Computed values

DFT-r2SCAN gives tetragonal Y₂Nb₂GeSi [P4mm, no. 99] an average volume per atom of 21 Å^3/atom.
r2SCAN+rVV10 gives rhombohedral La₂PTe [R3m, no. 160] an imaginary dielectric function ε_2 (interband only) at 3 eV of 6.5 and an imaginary dielectric function ε_2 (interband only) at 5 eV of 7.5.
DFT-r2SCAN predicts that tetragonal Y₂Ge₂Bi [P4/mbm, no. 127] has a Bader partial charge averaged over Y sites of 1.62 e, a Bader partial charge averaged over Ge sites of -1.28 e and a Bader partial charge averaged over Bi sites of -0.67 e.
DFT-r2SCAN predicts that tetragonal LiGe [I4₁/a, no. 88] has a Li-site V_zz of -0.06 ×10²¹ V/m², a (V_xx − V_yy)/V_zz at the Li site of 0.46, a magnitude of C_Q(Li) of 0.055 MHz, a Li NQR frequency ν_NQR (highest line) of 0.028 MHz, a Ge-site V_zz of -10.3 ×10²¹ V/m² and a (V_xx − V_yy)/V_zz at the Ge site of 0.12.
r2SCAN+U gives monoclinic NbVO₄ [P2₁/c, no. 14] a Nb-site V_zz of 7.64 ×10²¹ V/m², a (V_xx − V_yy)/V_zz at the Nb site of 0.54, a magnitude of C_Q(Nb) of 59.1 MHz, a Nb NQR frequency ν_NQR (highest line) of 9.61 MHz, a V-site V_zz of -7.24 ×10²¹ V/m² and a (V_xx − V_yy)/V_zz at the V site of 0.61.
DFT-HSE06 predicts that tetragonal AgMg₂SnSe₄ [I4̄2m, no. 121] has a theoretical bandgap energy of 0.0 eV.
DFT-r2SCAN predicts that TmScO2Se [P21/m] has a 5d orbital population per Tm atom (occupied states) of 1.4, a normalized first moment of the occupied Tm 5d projected density of states about the VBM of -3.71 eV, a 3d orbital population per Sc atom (occupied states) of 1.3, a normalized first moment of the occupied Sc 3d projected density of states about the VBM of -3.63 eV, a 2p orbital population per O atom (occupied states) of 4.9 and a normalized first moment of the occupied O 2p projected density of states about the VBM of -3.73 eV.
r2SCAN+rVV10 predicts that triclinic C₁₆H₁₅FO₄ [P1̄, no. 2] has an average volume per atom of 9 Å^3/atom.
DFT-r2SCAN gives orthorhombic BaNiNpS₃ [Cmcm, no. 63] an effective DOS N_v (T = 300 K) of 1.4e+20 cm^-3, a splitting between the top valence band and the next same-spin band of 0.00 eV and a depth of the opposite-spin valence-band top below the VBM of 0.23 eV.
DFT-HSE06 gives rhombohedral Sr₆Rh₅O₁₅ [R32, no. 155] a theoretical bandgap energy of 1.5 eV.
DFT-r2SCAN predicts that orthorhombic TiTa₅W₆ [Immm, no. 71] has an imaginary dielectric function ε_2 (interband only) at 3 eV of 17 and an imaginary dielectric function ε_2 (interband only) at 5 eV of 22.
r2SCAN+rVV10 gives orthorhombic K₂UAsS₅ [Cmc2₁, no. 36] a 3p orbital population per K atom (occupied states) of 6.0, a normalized first moment of the occupied K 3p projected density of states about the VBM of -13.19 eV, a 6d orbital population per U atom (occupied states) of 2.6, a 5f orbital population per U atom (occupied states) of 2.8, a normalized first moment of the occupied U 5f projected density of states about the VBM of -1.08 eV and a 4s orbital population per As atom (occupied states) of 1.9.